- monoclinic HfO<sub>2</sub> [P2<sub>1</sub>/c, #14], manganese interstitial, in the energetically most favorable arrangement on its migration route: HSE06 (remark: a rival form or path lies close; not checked against measurements) relaxation volume (charge +3, Fermi level at the valence band top) 9.1 Å³, relaxation volume (charge +3, Fermi level at the conduction band bottom) 9.3 Å³